First-principles data

- tetragonal Sr-Ag-Al-Sn compound Sr2Ag3Al4Sn in P-4m2: r²SCAN average Bader volume per Sr atom 19.7 Å^3, average Bader volume per Ag atom 30.2 Å^3, average Bader volume per Al atom 16.0 Å^3, average Bader volume per Sn atom 32.4 Å^3
- Gd4Si2O7S3 in I41/amd: r²SCAN average Bader volume per Gd atom 15.0 Å^3, average Bader volume per Si atom 2.8 Å^3, average Bader volume per O atom 13.4 Å^3, average Bader volume per S atom 26.8 Å^3